PET-OMat-S (machine-learned potential) run on TiIr4Ge3 in I4/mmm finished: atomic volume = 15.0 Å³/atom
AM05 run on V2Ni3 in Cmcm (remark: doubtful: it includes the strain energy of another functional's geometry) finished: E_f = -0.17 eV per atom